Relaxed structures from a DFT study of interstitial Zn at the P core of the 30° Shockley partial in AlP (F-43m)

They can include metastable forms and reference structures, such as a clean host or a free molecule. Learned potentials proposed many of the starting structures, and made any amorphous part.

The host after the guest has left (288 Al and 288 P atoms), relaxed in r2SCAN:
576
Lattice="20.7067 -18.9869 0.9243 19.6401 18.9869 -0.847 0 0 15.4947" pbc="T T T"
P 12.066 9.08 -0.358
Al 27.748 9.909 -0.301
P 16.6 5.925 -0.195
P 23.326 5.925 -0.16
Al 18.838 6.71 -0.162
Al 25.548 6.729 -0.217
P 18.819 9.081 -0.179
P 25.526 9.091 -0.222
Al 14.317 9.86 -0.245
Al 21.056 9.873 -0.173
P 14.343 12.243 -0.226
Al 16.596 13.026 -0.151
Al 23.301 13.044 -0.172
P 21.163 2.761 -0.078
Al 16.654 3.552 -0.127
Al 23.382 3.559 -0.102
P 21.065 12.243 -0.143
P 16.653 15.402 -0.067
P 23.336 15.41 -0.099
Al 14.575 0.393 0.014
Al 21.285 0.393 0.044
Al 18.911 16.207 -0.04
P 12.378 -0.402 0.067
Al 12.485 -2.763 0.237
Al 25.951 -2.771 0.232
P 28.294 -6.712 0.378
Al 10.332 -5.934 0.412
P 10.296 -3.593 0.381
P 30.557 -3.481 0.371
Al 30.537 -5.894 0.466
P 8.105 -6.729 0.574
Al 5.931 -2.753 0.698
Al 32.836 -2.794 0.752
P 6.023 -0.388 0.861
Al 3.844 0.408 0.908
P 39.774 -0.404 1.046
P 33.089 -0.408 1.07
Al 37.574 0.406 1.087
P 4.092 2.778 1.164
Al 6.385 3.516 1.246
P 6.425 5.906 1.336
Al 33.369 3.656 1.379
P 33.361 6 1.44
Al 31.101 0.65 1.461
Al 8.686 6.665 1.502
P 11.023 2.717 1.626
P 31.126 2.935 1.585
Al 28.883 6.783 1.606
P 28.873 9.134 1.62
Al 10.94 9.881 1.558
Al 13.251 3.536 1.728
P 13.215 5.917 1.653
P 26.674 5.949 1.718
Al 15.458 6.703 1.729
P 15.449 9.081 1.703
Al 24.403 9.877 1.722
P 17.795 2.764 1.829
P 24.507 2.763 1.842
Al 20.024 3.551 1.844
Al 26.705 3.588 1.765
P 19.966 5.92 1.783
Al 22.196 6.713 1.774
P 22.173 9.08 1.761
Al 17.695 9.866 1.755
P 17.713 12.241 1.785
P 24.399 12.238 1.753
Al 19.958 13.035 1.804
P 9.137 -0.524 1.906
P 20.01 15.408 1.885
Al 22.259 16.217 1.863
P 15.688 -0.39 1.99
P 22.439 -0.404 1.985
P 29.12 -0.388 1.981
Al 11.225 0.359 2.003
Al 17.912 0.396 1.968
Al 24.653 0.398 1.967
P 18.088 -16.208 2.119
Al 20.333 -15.41 2.09
P 20.334 -3.554 2.103
Al 15.82 -2.755 2.112
Al 22.564 -2.772 2.115
P 20.394 -13.037 2.167
Al 22.642 -12.252 2.181
Al 15.957 -12.215 2.213
P 15.948 -9.855 2.239
P 22.66 -9.876 2.206
Al 18.182 -9.072 2.2
P 18.156 -6.706 2.181
P 24.901 -6.72 2.223
Al 13.66 -5.908 2.246
Al 20.389 -5.924 2.171
P 13.602 -3.545 2.189
P 27.114 -3.549 2.206
Al 24.908 -9.102 2.252
Al 27.145 -5.936 2.292
Al 9.198 -2.767 2.343
Al 29.361 -2.768 2.26
P 29.408 -9.92 2.388
Al 11.461 -9.055 2.353
P 11.433 -6.694 2.362
P 31.664 -6.704 2.434
Al 6.986 -5.947 2.528
Al 33.924 -5.951 2.625
P 6.995 -3.602 2.601
P 33.969 -3.561 2.703
Al 36.247 -2.788 2.796
Al 7.249 0.379 2.811
P 2.764 -0.395 2.866
Al 0.555 0.404 2.919
P 36.409 -0.407 2.994
Al 34.231 0.449 3.044
P 7.514 2.737 3.204
P 34.398 2.802 3.302
Al 32.247 6.774 3.395
Al 9.805 3.446 3.49
Al 29.976 3.674 3.544
P 9.815 5.854 3.474
P 30.008 6.012 3.53
P 12.065 9.077 3.518
Al 12.057 6.68 3.568
Al 14.314 9.864 3.629
Al 27.75 9.907 3.57
P 14.337 12.25 3.649
P 14.41 2.755 3.7
P 27.816 2.795 3.714
Al 16.648 3.545 3.749
P 16.596 5.918 3.68
P 23.324 5.927 3.71
Al 18.835 6.705 3.713
Al 25.544 6.734 3.658
P 18.818 9.078 3.695
P 25.526 9.095 3.651
Al 21.056 9.871 3.702
P 21.067 12.242 3.733
Al 16.592 13.028 3.721
Al 23.305 13.041 3.706
P 21.162 2.76 3.789
Al 23.376 3.561 3.769
P 16.644 15.407 3.805
P 23.347 15.412 3.785
Al 18.903 16.207 3.83
P 19.079 -0.399 3.898
P 25.776 -0.407 3.93
Al 14.543 0.387 3.926
Al 21.292 0.392 3.897
Al 27.957 0.446 3.889
P 21.432 -16.207 4.02
Al 23.692 -15.42 4.032
P 16.971 -3.555 4.042
Al 19.193 -2.766 4.025
P 12.315 -0.401 4.025
Al 17.003 -15.398 4.069
P 17.045 -13.03 4.139
P 23.753 -13.043 4.12
Al 19.286 -12.241 4.109
P 19.295 -9.87 4.134
Al 21.536 -9.087 4.138
P 21.519 -6.714 4.116
Al 17.027 -5.921 4.113
Al 23.759 -5.939 4.147
P 23.709 -3.563 4.072
Al 12.48 -2.762 4.136
Al 25.944 -2.779 4.114
Al 26.012 -12.274 4.187
P 26.034 -9.889 4.203
Al 14.826 -9.072 4.182
P 14.8 -6.712 4.163
P 12.595 -9.864 4.258
Al 28.285 -9.11 4.303
P 28.291 -6.712 4.255
Al 10.315 -5.904 4.321
Al 30.536 -5.902 4.346
P 10.261 -3.532 4.334
P 30.552 -3.489 4.262
P 8.098 -6.727 4.45
Al 5.951 -2.777 4.576
Al 32.83 -2.786 4.639
P 6.134 -0.406 4.766
Al 3.916 0.4 4.813
P 33.058 -0.395 4.949
P 39.74 -0.401 4.902
Al 37.532 0.408 4.954
P 4.101 2.774 5.045
Al 6.376 3.542 5.124
P 6.422 5.923 5.215
Al 33.359 3.652 5.274
P 33.356 5.997 5.318
Al 8.684 6.673 5.378
Al 10.94 9.883 5.433
Al 31.088 0.652 5.481
P 10.98 2.677 5.511
P 31.113 2.94 5.476
P 13.202 5.895 5.53
Al 28.875 6.779 5.482
P 28.871 9.127 5.488
Al 13.237 3.509 5.605
P 26.666 5.948 5.589
Al 15.449 6.692 5.602
Al 22.199 6.711 5.649
P 15.444 9.072 5.574
P 22.173 9.077 5.635
Al 17.69 9.861 5.628
Al 24.403 9.87 5.599
P 24.396 12.231 5.633
P 17.808 2.764 5.699
P 24.494 2.762 5.712
Al 20.034 3.552 5.718
Al 26.689 3.589 5.653
P 19.97 5.92 5.656
P 17.709 12.237 5.655
Al 19.954 13.032 5.676
Al 22.247 16.216 5.737
P 15.762 -0.403 5.828
Al 17.965 0.397 5.823
Al 24.616 0.396 5.84
P 20.002 15.405 5.752
P 22.412 -0.409 5.851
P 29.091 -0.399 5.861
P 18.076 -16.209 5.994
Al 20.326 -15.412 5.964
P 20.388 -13.039 6.04
Al 20.385 -5.927 6.044
P 13.644 -3.58 6.039
P 20.328 -3.558 5.974
Al 15.853 -2.77 5.976
Al 22.556 -2.776 5.988
Al 11.227 0.351 6.025
Al 22.637 -12.253 6.056
Al 15.952 -12.218 6.09
P 15.944 -9.858 6.112
P 22.656 -9.877 6.08
Al 18.178 -9.075 6.073
Al 24.905 -9.105 6.132
P 18.153 -6.709 6.052
P 24.896 -6.723 6.1
Al 13.682 -5.941 6.109
P 27.104 -3.553 6.086
Al 11.474 -9.106 6.208
P 11.466 -6.76 6.198
Al 27.139 -5.939 6.172
Al 29.351 -2.775 6.154
P 29.408 -9.916 6.263
P 31.663 -6.705 6.311
Al 6.985 -5.97 6.413
Al 9.207 -2.888 6.387
Al 33.919 -5.939 6.502
P 6.977 -3.618 6.505
P 33.958 -3.549 6.589
Al 36.236 -2.782 6.671
P 2.744 -0.394 6.717
Al 0.538 0.406 6.766
Al 7.103 0.395 6.806
P 36.378 -0.403 6.867
Al 34.184 0.437 6.98
P 9.214 -0.59 7.097
P 7.499 2.744 7.079
P 34.385 2.797 7.191
P 9.81 5.858 7.348
Al 32.239 6.766 7.28
Al 9.803 3.457 7.384
Al 29.966 3.682 7.442
P 29.995 6.022 7.402
Al 12.057 6.681 7.443
P 12.064 9.076 7.391
Al 27.746 9.886 7.445
Al 25.546 6.722 7.54
P 25.523 9.082 7.527
Al 14.314 9.861 7.499
P 14.338 12.245 7.515
P 14.435 2.756 7.566
P 27.804 2.789 7.58
Al 16.667 3.554 7.618
P 16.602 5.924 7.551
P 23.325 5.922 7.587
Al 18.841 6.708 7.586
P 18.818 9.079 7.568
Al 21.056 9.869 7.576
P 21.06 12.239 7.607
Al 16.591 13.027 7.592
Al 23.296 13.034 7.583
P 21.166 2.759 7.667
Al 23.383 3.556 7.653
P 16.644 15.403 7.67
P 23.318 15.401 7.66
Al 18.899 16.207 7.699
P 12.539 -0.449 7.833
P 19.084 -0.398 7.783
P 25.727 -0.408 7.788
Al 14.698 0.397 7.766
Al 21.298 0.391 7.782
Al 27.909 0.432 7.754
P 21.427 -16.207 7.891
Al 16.985 -15.401 7.947
Al 23.688 -15.419 7.911
P 16.979 -3.558 7.921
P 23.698 -3.567 7.946
Al 19.199 -2.766 7.902
P 17.039 -13.032 8.015
P 23.751 -13.044 7.993
Al 19.279 -12.242 7.984
P 19.29 -9.871 8.008
Al 21.531 -9.089 8.013
P 14.805 -6.719 8.043
P 21.512 -6.717 7.99
Al 17.03 -5.924 7.99
Al 23.752 -5.941 8.022
Al 12.557 -2.821 7.996
Al 25.93 -2.774 7.99
Al 26.011 -12.282 8.075
P 12.595 -9.872 8.138
P 26.033 -9.895 8.082
Al 14.825 -9.08 8.06
P 28.289 -6.715 8.131
P 30.555 -3.49 8.14
Al 28.283 -9.11 8.18
Al 10.369 -6.073 8.178
Al 30.534 -5.896 8.221
P 10.4 -3.756 8.183
P 8.107 -6.753 8.325
Al 5.903 -2.768 8.466
Al 32.825 -2.729 8.528
P 5.973 -0.403 8.7
Al 3.804 0.413 8.708
P 39.746 -0.402 8.757
Al 37.544 0.406 8.807
P 32.965 -0.354 8.862
P 4.086 2.778 8.926
Al 6.381 3.506 9.028
P 6.423 5.897 9.099
Al 33.309 3.637 9.159
P 33.352 5.989 9.199
P 31.081 2.93 9.329
Al 8.682 6.667 9.259
Al 10.938 9.882 9.307
P 9.281 -0.61 9.394
P 11.035 2.705 9.365
P 13.217 5.914 9.399
Al 28.876 6.78 9.362
P 15.448 9.08 9.447
P 28.873 9.126 9.367
Al 13.27 3.535 9.473
Al 26.716 3.572 9.543
P 19.973 5.923 9.53
P 26.672 5.936 9.469
Al 15.461 6.703 9.475
Al 22.203 6.714 9.524
P 22.177 9.081 9.509
Al 17.693 9.865 9.502
Al 24.408 9.876 9.473
P 17.706 12.239 9.529
P 24.407 12.239 9.503
P 17.811 2.767 9.575
P 24.508 2.761 9.596
Al 20.037 3.554 9.594
Al 19.949 13.032 9.551
P 19.987 15.403 9.627
Al 22.228 16.212 9.615
P 15.777 -0.399 9.734
P 22.42 -0.407 9.739
P 28.996 -0.423 9.658
Al 11.389 0.364 9.71
Al 17.977 0.4 9.717
Al 24.63 0.394 9.729
Al 20.319 -15.409 9.836
P 18.075 -16.21 9.863
P 20.385 -13.037 9.913
Al 22.634 -12.254 9.93
Al 18.176 -9.076 9.949
P 18.153 -6.709 9.931
Al 20.385 -5.926 9.921
P 13.666 -3.585 9.937
P 20.328 -3.557 9.854
Al 15.869 -2.767 9.859
Al 22.557 -2.775 9.866
Al 31.049 0.656 9.917
Al 15.943 -12.222 9.967
P 15.943 -9.86 9.991
P 22.652 -9.879 9.954
Al 24.901 -9.108 10.007
P 24.889 -6.729 9.974
Al 13.691 -5.946 9.992
Al 27.131 -5.943 10.044
P 27.087 -3.567 9.957
Al 29.321 -2.75 10.003
P 29.406 -9.921 10.138
Al 11.482 -9.124 10.104
P 11.485 -6.786 10.111
Al 9.26 -2.908 10.069
P 31.665 -6.705 10.184
Al 6.998 -5.952 10.282
Al 33.924 -5.944 10.368
P 7.011 -3.596 10.354
P 33.976 -3.562 10.443
Al 36.248 -2.782 10.539
P 2.677 -0.401 10.606
Al 7.33 0.293 10.615
Al 0.493 0.412 10.649
P 36.439 -0.41 10.727
Al 34.235 0.381 10.798
P 7.561 2.674 10.947
P 34.385 2.765 11.05
P 9.822 5.849 11.216
Al 32.242 6.77 11.158
Al 9.836 3.441 11.255
Al 30.025 3.701 11.306
P 29.997 6.042 11.287
Al 12.062 6.682 11.316
P 12.066 9.077 11.263
Al 27.752 9.901 11.32
P 14.431 2.762 11.442
P 16.603 5.925 11.426
Al 25.55 6.728 11.41
P 18.82 9.081 11.441
P 25.528 9.09 11.4
Al 14.316 9.862 11.373
Al 21.057 9.873 11.449
P 14.338 12.244 11.389
P 21.168 2.761 11.544
P 27.857 2.767 11.463
Al 16.664 3.553 11.493
Al 23.385 3.558 11.526
P 23.328 5.925 11.462
Al 18.841 6.71 11.46
P 21.064 12.242 11.478
Al 16.59 13.027 11.468
Al 23.301 13.042 11.452
P 16.641 15.402 11.55
P 23.335 15.407 11.522
Al 14.621 0.395 11.638
Al 27.961 0.386 11.631
Al 18.894 16.207 11.579
P 12.429 -0.42 11.692
P 19.091 -0.396 11.673
P 25.75 -0.406 11.687
Al 21.303 0.394 11.667
P 21.418 -16.204 11.764
Al 16.973 -15.409 11.814
Al 23.68 -15.415 11.789
P 16.983 -3.554 11.808
P 23.699 -3.565 11.824
Al 19.202 -2.764 11.783
P 17.039 -13.036 11.888
P 23.749 -13.039 11.867
Al 26.012 -12.284 11.949
Al 19.277 -12.243 11.857
P 19.29 -9.871 11.884
Al 14.829 -9.073 11.94
Al 21.53 -9.088 11.887
P 14.809 -6.714 11.93
P 21.512 -6.715 11.866
Al 17.033 -5.92 11.87
Al 23.753 -5.939 11.896
Al 12.523 -2.787 11.855
Al 25.932 -2.772 11.863
P 12.604 -9.871 12.032
P 26.036 -9.895 11.954
P 28.296 -6.709 12
Al 10.351 -5.98 12.037
P 10.341 -3.639 12.016
P 30.568 -3.466 11.992
Al 28.285 -9.107 12.053
Al 30.538 -5.878 12.087
P 8.111 -6.735 12.197
Al 5.928 -2.75 12.327
Al 32.862 -2.763 12.383
P 6.011 -0.389 12.487
Al 3.831 0.406 12.535
Al 31.128 0.657 12.529
P 39.736 -0.403 12.653
Al 37.54 0.405 12.694
P 33.189 -0.428 12.767
P 4.098 2.773 12.787
Al 6.405 3.477 12.881
Al 33.344 3.647 13.01
P 6.431 5.878 12.959
P 33.366 5.997 13.073
Al 8.686 6.66 13.124
P 9.104 -0.532 13.245
P 11.03 2.705 13.246
P 31.138 2.912 13.216
Al 28.878 6.79 13.235
P 28.873 9.137 13.246
Al 10.938 9.883 13.178
P 13.217 5.913 13.273
P 26.675 5.94 13.34
Al 15.459 6.703 13.348
P 15.449 9.081 13.321
Al 24.407 9.88 13.345
Al 13.257 3.532 13.351
Al 26.721 3.573 13.381
P 19.972 5.923 13.404
Al 22.201 6.715 13.396
P 22.176 9.082 13.382
Al 17.694 9.866 13.375
P 17.71 12.24 13.403
P 24.406 12.241 13.374
Al 19.954 13.034 13.423
P 17.805 2.768 13.45
P 24.513 2.763 13.468
Al 20.032 3.554 13.467
P 19.999 15.406 13.499
Al 22.245 16.216 13.479
P 15.737 -0.392 13.6
P 22.424 -0.404 13.624
P 29.207 -0.347 13.574
Al 11.21 0.335 13.586
Al 17.947 0.4 13.588
Al 24.636 0.396 13.604
P 18.074 -16.209 13.732
Al 20.317 -15.408 13.709
P 20.329 -3.554 13.735
Al 15.843 -2.759 13.732
Al 22.559 -2.772 13.743
P 20.388 -13.035 13.786
Al 15.954 -12.214 13.839
Al 22.635 -12.248 13.803
P 22.657 -9.872 13.826
Al 18.18 -9.071 13.826
P 18.154 -6.704 13.811
P 24.902 -6.717 13.845
Al 20.387 -5.923 13.797
P 13.633 -3.558 13.805
P 27.121 -3.542 13.823
P 15.947 -9.853 13.87
Al 24.907 -9.099 13.877
Al 13.676 -5.92 13.864
Al 27.146 -5.926 13.912
Al 9.207 -2.752 13.93
Al 29.359 -2.709 13.861
P 29.408 -9.925 14.008
Al 11.472 -9.085 13.972
P 11.461 -6.737 13.972
P 31.664 -6.703 14.052
Al 33.926 -5.957 14.247
Al 6.994 -5.94 14.152
P 7.003 -3.592 14.224
P 33.98 -3.577 14.326
Al 36.251 -2.785 14.422
P 2.711 -0.396 14.462
Al 7.303 0.316 14.464
Al 0.519 0.409 14.521
P 36.458 -0.412 14.638
Al 34.28 0.433 14.676
P 7.542 2.696 14.834
P 34.412 2.795 14.921
Al 32.243 6.787 15.02
Al 9.822 3.446 15.121
Al 30.004 3.675 15.132
P 9.819 5.855 15.091
P 30.009 6.019 15.154
Al 12.06 6.684 15.187
P 14.423 2.763 15.318
P 27.837 2.795 15.333
P 19.065 -0.394 15.547
P 25.801 -0.4 15.548
Al 27.998 0.438 15.452
P 21.425 -16.204 15.633
Al 23.688 -15.417 15.649
Al 17.004 -15.398 15.69
P 23.753 -13.041 15.736
Al 19.288 -12.239 15.732
P 21.522 -6.712 15.739
Al 17.022 -5.913 15.743
P 23.715 -3.558 15.694
P 16.963 -3.546 15.681
Al 19.187 -2.762 15.656
P 17.05 -13.029 15.761
Al 26.017 -12.286 15.806
P 19.298 -9.868 15.757
P 26.037 -9.896 15.821
Al 14.822 -9.061 15.811
Al 21.538 -9.084 15.761
P 14.793 -6.699 15.802
Al 23.762 -5.933 15.767
P 12.59 -9.846 15.902
Al 28.286 -9.111 15.922
